DFT results

We ran r2SCAN-L on Zn4Al (C2/m) and found that its D(E) averaged from about 0.4 eV below to about 0.4 eV above E$_F$ is 0.300 states/eV per atom.
We ran DFT (PBEsol) on a $\mathrm{Pb_{In}}$ center in Zr$_3$ZnIn$_2$ (No. 123) (1 out of 18) and found that its D(E) averaged from about 0.4 eV below to about 0.4 eV above E$_F$ is 0.766 states/eV per atom.
When a neutral Mn-on-V antisite in VCr2Mn3 (P4/mmm) (24-atom cell) is calculated with SCAN (remark: doubtful: the cells may be in different spin or electronic states, so their differences needn't come from the stated change), the D(E) averaged from about 0.4 eV below to about 0.4 eV above E$_F$ is 0.782 states/eV per atom and the total magnetic moment per cell is 8.673 Bohr magnetons.
We ran r2SCAN+SOC on Hf substituting for Sc in ScPdIn5 (P4/mmm) (1 in 4) and found that its D(E) averaged from about 0.4 eV below to about 0.4 eV above E$_F$ is 0.381 states/eV per atom.
We ran DFT (r2SCAN) on ZrPd$_{14}$In (No. 123) and found that its D(E) averaged from about 0.4 eV below to about 0.4 eV above E$_F$ is 0.975 states/eV per atom.
We ran r2SCAN+D4 on trigonal barium silicide and found that its D(E) averaged from about 0.4 eV below to about 0.4 eV above E$_F$ is 0.283 states/eV per atom.
We ran rev-vdW-DF2 on a $\mathrm{Au_{Rh}}$ center (next to 7 Mg, 6 Rh and 1 V) in Mg$_3$VRh$_4$ (No. 166) (1 out of 16) and found that its D(E) averaged from about 0.4 eV below to about 0.4 eV above E$_F$ is 0.501 states/eV per atom.
When a $\mathrm{In_{Sn}}$ center in LaIr$_2$SnSb (No. 67) (1 out of 6) is calculated with DFT (PBEsol), the D(E) averaged from about 0.4 eV below to about 0.4 eV above E$_F$ is 0.623 states/eV per atom.
We ran DFT (PBEsol) on a neutral Hf-on-V antisite in Hf2VN3 (P-3m1) (24-atom cell) (remark: doubtful) and found that its D(E) averaged from about 0.4 eV below to about 0.4 eV above E$_F$ is 0.420 states/eV per atom.
When a $\mathrm{Pt_{Rh}}$ center in SrRhZnIn (No. 160) (1 out of 8) is calculated with DFT (LDA), the D(E) averaged from about 0.4 eV below to about 0.4 eV above E$_F$ is 0.549 states/eV per atom.
We ran r2SCAN+rVV10 on a $\mathrm{Zr_{Ta}}$ center (next to 8 Co and 4 Ru) in Ta$_2$Ru$_3$Co$_3$ (No. 115) (1 out of 8) and found that its D(E) averaged from about 0.4 eV below to about 0.4 eV above E$_F$ is 1.035 states/eV per atom.
We ran DFT (PBEsol) on a $\mathrm{I_{Te}}$ center (site 2 of 2) in Nb$_2$Te (No. 12) (1 out of 12) and found that its D(E) averaged from about 0.4 eV below to about 0.4 eV above E$_F$ is 0.630 states/eV per atom.